compound, case, method, remark, bond length C-H [Å], bond length C-N [Å], bond length C-C [Å], height above the adsorbate-free surface's top heavy atom [Å]
(101) surface of α-cristobalite SiO2 bearing 2.4 trimethylsiloxy and 2.4 OH groups per square nanometer, "C atom (in a molecule with no bond to the surface; bonded to 2 H, N and C) of intact adsorbed (3-aminopropyl)triethoxysilane, coverage 0.61 × 10¹⁴ cm⁻²", r²SCAN+rVV10, one of several forms of this termination, 1.09, 1.46, 1.52, -0.9